Formula	Symmetry	System	Functional	Remark	Result
the gas-phase dissociative electron attachment e⁻ + SeOBr2 → SeOBr⁻ + Br	-	-	r2SCAN-D4//ωB97X-D3(BJ)	not checked against measurements; a ground state's spin is unsure	E_th (thermochemical, 0 K) -0.38 eV
fcc Ir	Fm-3m	Mo on Ir's site next to a vacancy of Ir, in the lowest form on its migration path	DFT-PBEsol	a rival form or path lies close; this method missed its lab check	minimum principal component of the elastic dipole tensor (positive = expansive) -10.9 eV; second-largest principal component of the elastic dipole tensor (positive if the defect expands the lattice) -10.9 eV; highest principal component of the elastic dipole tensor, P_max (positive for expansion of the host) -10.5 eV
single Si vacancy at the Si-terminated Ta2Si(211) surface (CuAl2 type)	-	as-cleaved surface cell kept, top atoms shifted to the lowest minimum found	DFT-r2SCAN	not checked against measurements; this form of the face wouldn't be stable in equilibrium	300 °C effective formation energy referred to the bulk crystal at stoichiometry 0.33 eV
CH3CHNHCH3 adsorbed on Ru(0001)	-	-	rev-vdW-DF2	-	net Bader charge of the adsorbate -0.14 e; work function change upon adsorption at one adsorbate per 1.02 nm² -1.05 eV; maximum harmonic vibrational wavenumber of the adsorbate 3307 1/cm
a free-standing (10-10) film of 6 cation layers cut from wurtzite (P63mc) GaN	-	2×1 cell, with 1 NH3 taken up on each face per 33 Å² cell	r2SCAN+rVV10	not checked against measurements; sensitive to the arrangement of H	absolute vacuum-level difference between the two surfaces 0.00 eV; Δ(E_vac − E_VBM) relative to the bare film (bulk VBM, mean of the two faces) -0.65 eV
PCl3 adsorbed on Si(100)-(2×1), with one H on each dimer atom	-	coverage 0.85 per nm², intact	RPBE-D3//r2SCAN+rVV10	not checked against measurements; at best metastable, as a reacted form is lower in r2SCAN+rVV10	adsorption energy, negative when adsorption is favourable -0.30 eV
α-cristobalite SiO2(101) with 4.9 Q³ silanols/nm²	-	O atom (in Cl4HOSi2; bonded to H and Si; accepting an H bond from O, donating an H bond to O) of the adsorbed product of the step O-Si(SiCl3)Cl2* + H2O → O-Si(SiCl3)Cl(OH)* + HCl (earlier: Si2Cl6 binds at O-H and loses Cl as HCl; SiCl3 = trichlorosilyl), surface coverage 0.61 nm⁻²	PBEsol ΔSCF on r2SCAN+rVV10 geometries	its lab check passed, but had no case like this; the product may have lower forms	O 1s binding energy (referenced to the vacuum level of the adsorbate-free surface, calibrated to one measured line) 538.45 eV; XPS chemical shift of O 1s from the substrate component 0.51 eV
gas-phase reaction Si3H8 + NH3 → SiH(SiH3)2(NH2) + H2	-	-	ωB97M-V//PBE0-D3(BJ)	not checked against measurements; the barrier from the reactants' complex may be much higher	one-step activation enthalpy at 298 K relative to the separated reactants 151.6 kJ mol⁻¹; single-step activation free energy from separated reactants at 298 K and 1 bar 198 kJ mol⁻¹; single-step activation free energy from separated reactants at 500 K and 1 bar 229 kJ mol⁻¹; single-step activation free energy from separated reactants at 700 K and 1 bar 260 kJ mol⁻¹
gaseous tris(methylcyclopentadienyl)scandium (Sc(MeCp)3)	-	C atom (bonded to H, 2 C and Sc; C-C 1.41 to 1.42 Å, C-Sc 2.50 Å; one of 6 alike), isolated molecule	RPBE ΔSCF on r2SCAN+rVV10 geometries	its lab check passed, but lacked some of these elements	vacuum-referenced C 1s core-level binding energy calibrated against one experimental peak 289.27 eV; C 1s binding energy shift relative to C bonded to 4 H in gas-phase CH4 -1.57 eV
holes self-trapped as a peroxide in the +2 charge state in amorphous indium zinc oxide (In:Zn atomic ratio 1:1)	-	on atoms within a few Å of an O site at the top of the valence band, originally bonded to Zn at 1.97 Å, Zn at 2.05 Å, In at 2.15 Å, In at 2.19 Å	HISS	a learned potential made the glass; not checked against measurements, and a related check on crystals missed; a single hole may be bound too weakly; one site in one model; includes a lasting rearrangement of the glass; a lower form of another sort isn't counted	effective U parameter (correlation energy) -1.23 eV
InGaZnO4	P2/m	Al on Ga's site next to Zn on Ga's site, Ga and Zn ordered in rows, charge 0, spin 1/2, about Cs symmetry, nucleus: Ga with 5 O at 1.88 to 2.19 Å, 4.06 Å from the atom with the most spin, mean of 2 alike	DFT-HSE06	the isotropic part lacks core polarization	Fermi contact term for ⁶⁹Ga -4.11 MHz; dipolar hyperfine coupling T(⁶⁹Ga) (A∥ = A_iso + 2T) 0.26 MHz
N in place of one Rh atom 2.2 Å below the stepped Rh(211) surface	-	N relaxes off the site	r2SCAN+rVV10 on rescaled rev-vdW-DF2 geometries	the same calculation in rev-vdW-DF2 missed its lab check on pure metals; the slab may have a lower magnetic state; metastable, as a structure with a displaced host atom lies lower	substitution energy of N for Rh (N referenced to gas-phase NH3 minus 3/2 H2, Rh to solid Rh) 1.81 eV; segregation energy relative to the equivalent site 4.5 Å below the surface (negative if this site is favored) -1.88 eV
the reaction BI3* → BI2* + I* on Mo(110) precovered with 23.2 B per nm²	-	1.12 nm² cell	optB88-vdW//rev-vdW-DF2	the same calculation in rev-vdW-DF2 missed its lab check on clean surfaces' barriers	reverse reaction barrier with respect to separately adsorbed products 0.70 eV; TS energy vs. gas-phase reactant -1.62 eV
pristine (010) facet of Pnma NiSi (smallest lattice constant b)	-	surface Ni atom (bonded to 4 Si, and to C of the adsorbate; 0.3 Å above the adsorbate-free surface's top heavy atom) beside intact adsorbed CO, surface coverage 0.89 nm⁻²	r2SCAN+rVV10	the thin slab distorts; the surface is metastable, as it has a lower form	distance from Ni to its nearest bonded Si neighbour 2.26 angstrom; Ni-Si bond length (max) 2.38 angstrom; Ni–C(ads) bond length 1.79 angstrom
He–Se pair (neutral atoms, isolated)	-	lowest-energy electronic solution found, classical scattering integral over the repulsive part of the pair potential, Se impact on He at rest, energy as E_lab	scalar-relativistic r2SCAN	not checked against measurements	elastic stopping cross section at 2073 eV 260 eV Å²; elastic stopping cross section at 6219 eV 386 eV Å²; elastic stopping cross section at 20730 eV 481 eV Å²; elastic stopping cross section at 62190 eV 521 eV Å²
amorphous multicomponent oxide with In, Ga and Zn cations in a mole ratio of 2:2:1	-	Ga atom (bonded to 4 O; 2.45 Å from the defect) at interstitial H (charge -1; as H on metal; nearest metals In at 1.7 Å, Ga at 2.5 Å, Ga at 2.6 Å, Ga at 3.3 Å and Ga at 3.3 Å)	DFT-r2SCAN	not checked against measurements; a learned potential made the glass; the structure isn't a minimum in HSE06; usually not the lowest form at this charge; without the cell's charged background, about 0.2 eV higher per unit of positive charge; with the core hole its sign may differ	initial-state chemical shift of the Ga 1s binding energy from its mean in the defect-free film -0.07 eV; Ga 1s binding energy shift in the initial-state approximation, relative to the same atom without the defect -0.11 eV
intermetallic PtAl	P213	free-standing [100] NW (diameter 1.58 nm), wire stoichiometry Al33Pt33, 66 atoms in the 1D unit cell	DFT-r2SCAN	-	fraction of bulk bonds broken in the ideal cut (bond cutoff 3.12 Å) 17 %; share of atoms with fewer nearest neighbours than in the bulk (ideal cut) 55 %
TaH3/ε-TaN(10-11) (N-terminated surface)	-	-	RPBE//rev-vdW-DF2	the same calculation in rev-vdW-DF2 missed its lab check	ΔE_f vs. Ta(s) and H2(g) -0.83 eV
Br–Ta pair (neutral atoms, isolated)	-	lowest state identified, spin-unrestricted SCF	scalar-relativistic MP2	unlike r2SCAN's	number of unpaired electrons (n_α − n_β) at r = 1.3 Å 2; number of unpaired electrons (n_α − n_β) at r = 1.4 Å 2; number of unpaired electrons (n_α − n_β) at r = 1.5 Å 2; number of unpaired electrons (n_α − n_β) at r = 1.6 Å 2
surface reaction PF3_ads → PF2_ads + F_ads on single-crystal Co(0001)	-	-	RPBE//rev-vdW-DF2	not checked against measurements	reaction energy for separately adsorbed reactants and products 0.24 eV
the gas-phase reaction Al(CH3)I2 → AlI2 + CH3	-	-	CCSD(T)//PBE0-D3(BJ)	not checked against measurements	molar enthalpy of reaction at 298 K 332.5 kJ mol⁻¹
gas-phase dissociative electron attachment e⁻ + Pd(allyl)H → Pd(allyl) + H⁻	-	-	B2GP-PLYP-D3(BJ)//ωB97X-D3(BJ)	not checked against measurements	E_th (thermochemical, 0 K) 2.23 eV
HCl adsorbed on bare monoclinic WO3(001)	-	coverage 0.92 per nm², intact	r2SCAN+rVV10	-	net Bader charge of the adsorbate 0.04 e; adsorption-induced vacuum level shift -0.09 eV
amorphous multicomponent oxide with In, Ga and Zn cations in a mole ratio of 1:1:4	-	Zn atom (bonded to 4 O; 2.04 Å from the defect) at an O vacancy (charge +2; the missing O was bonded to 4 Zn; nearest metals Zn at 2.0 Å, Zn at 2.1 Å, Zn at 2.2 Å, Zn at 2.8 Å and Zn at 3.3 Å)	HSE06 on r2SCAN geometries	such values missed their lab check; a learned potential made the glass	⁶⁷Zn NQCC (C_Q) -14.7 MHz
an isolated pair of neutral Y and In atoms	-	lowest electronic state found, relative to the separate atoms	scalar-relativistic Hartree-Fock	not checked against measurements	interatomic potential at 0.7 Å 966.4 eV; interatomic potential at 0.8 Å 580.4 eV; interatomic potential at 0.9 Å 356.3 eV; interatomic potential at 1 Å 227.7 eV; interatomic potential at 1.1 Å 150.9 eV; interatomic potential at 1.2 Å 102.7 eV
initially bare amorphous Al2O3, after adsorbing 2.7 HCl per nm²	-	1.11 nm² cell	rev-vdW-DF2//r2SCAN+rVV10	a rebuilt layer, which a real surface needn't reach; one patch of a glass that a learned potential made	surface-modification-induced change in vacuum level relative to the electrostatic potential at the slab center 0.04 eV
a free-standing (110) film of 6 cation layers cut from tetragonal (P42/nmc) HfO2	-	indexed on a 3.6 × 3.6 × 5.2 Å cell, at +1.5% biaxial strain, bare, held to its symmetry	HSE06 on r2SCAN+rVV10 geometries	this method missed its lab check; keeps its phase only while its symmetry is held; the k-mesh can miss a band edge	ionisation energy from the bulk band edge (mean of both faces) 8.85 eV
Si32P4O74 model of phosphosilicate glass with one phosphorus atom per eight silicon atoms	-	reaction P-O + NH3 → P-NH2 + H-O of one molecule with one P-O bond, single site chosen for a low-energy product: bond length 1.58 Å, P under attack bound to 4 O, departing O bound to 1 P and 1 Si with a bond angle of 147°	r2SCAN+rVV10	barely checked against measurements; the glass is a bond-switching model; probably about 0.2 eV too low, to judge by coupled cluster on molecules; the highest of 2 saddles; the H passes by way of another atom; a higher saddle may lie on the way	barrier height ΔE‡ relative to the infinitely separated molecule and glass 1.09 eV
wurtzite AlN with Zn on 8.33% of the cation sites and Sn on 8.33% of the cation sites	-	stress-free, one quasi-random Al40Zn4Sn4N48 cell, single domain	DFT-HSE06	not checked against measurements	e33 piezoelectric coefficient 1.56 C m⁻²; e31 piezoelectric coefficient -0.62 C m⁻²; e15 piezoelectric coefficient -0.36 C m⁻²; effective piezoelectric stress coefficient e31,f of a clamped film -1.10 C m⁻²
an intermediate of the gas-phase ligand exchange ZrF4 + BH3 → ZrHF3 + BH2F	-	singlet, with both the old and the new bonds	r2SCAN-D4//ωB97X-D3(BJ)	not checked against measurements	relative enthalpy at 298 K (vs. separated reactants) -72.7 kJ mol⁻¹
atomic F adsorbed on fluorinated wurtzite ZnO(10-10), with 11.9 F per nm²	-	coverage 0.75 per nm²	r2SCAN+rVV10	the gap nearly closes, so it's sensitive to the cell and method; the surface is metastable, as it has a lower form; a bond of the surface opens	d_min(F_ads-Zn_surf) 2.03 angstrom
the reactant complex of the gas-phase reaction Si(CH3)3(OCH3) + Si(OH)(CH3)(OSiH3)2 → Si(CH3)(OSiH3)2(OSi(CH3)3) + CH3OH	-	singlet; second reactant: a molecular model of a silanol beside a methyl; surface modeled: a low-k organosilicate	ωB97X-D3(BJ)	-	r_H–O (bond formed during the reaction) 1.78 angstrom; MBO(H–O) for the bond formed during the reaction 0.07